Computed values

formula  space group  functional  magnetic moment [μB per atom]
rhombohedral Zr8CrCo15  R-3m  r²SCAN  0.72